- tetragonal Al$_4$AgNi$_2$Rh (space group P4/mmm): PBEsol lowest optical-branch frequency at the BZ center (negative for an imaginary mode) 99.53 cm-1, phonon resistivity ρ$_{ph}$ perpendicular to c at T = 300 K 12.21 μΩ-cm, phonon resistivity ρ$_{ph}$ parallel to c at T = 300 K 13.38 μΩ-cm, e-ph coupling constant 0.490, electron MFP at 300 K 9.876 nm
- CdZn3Se3Te (space group P3m1), -0.75% uniaxial strain along [11-20]: Stillinger-Weber (force field) lowest optical-branch frequency at the BZ center (negative for an imaginary mode) 44.54 cm-1
- rhombohedral Ni$_3$Pt$_2$ (space group R$\bar{3}$m): MACE-MPA-0 (machine-learned potential) lowest optical-branch frequency at the BZ center (negative for an imaginary mode) 54.47 cm-1
- orthorhombic Al$_3$Ga$_2$InP$_6$ (space group Pmm2): r2SCAN lowest optical-branch frequency at the BZ center (negative for an imaginary mode) 71.18 cm-1, lattice thermal conductivity (κ$_{xx}$ + κ$_{yy}$ + κ$_{zz}$)/3 at 300 K 30.27 W/m·K, Tr(κ$_L$)/3 at 300 K with zero isotopic mass variance 30.75 W/m·K
- cubic Ag$_2$O (space group Fm$\bar{3}$m): HSE06 lowest optical-branch frequency at the BZ center (negative for an imaginary mode) -160.4 cm-1
- monoclinic AlInSSe (space group Pm): PET-MAD-S 1.6+D3(BJ) (machine-learned potential) lowest optical-branch frequency at the BZ center (negative for an imaginary mode) 47.20 cm-1
- tetragonal Mg$_2$NaCsSb$_2$ (space group P4mm): PET-OMat-S (machine-learned potential) lowest optical-branch frequency at the BZ center (negative for an imaginary mode) 49.99 cm-1, lattice thermal conductivity (κ$_{xx}$ + κ$_{yy}$ + κ$_{zz}$)/3 at 300 K 1.072 W/m·K, lattice thermal conductivity perpendicular to the c axis at 300 K 1.414 W/m·K, lattice thermal conductivity in the c direction at 300 K 0.388 W/m·K, Tr(κ$_L$)/3 at 300 K with zero isotopic mass variance 1.081 W/m·K
- tetragonal AgCrHf (space group P4/nmm), using the HfNbAg cell parameters: HSE06 lowest optical-branch frequency at the BZ center (negative for an imaginary mode) -85.99 cm-1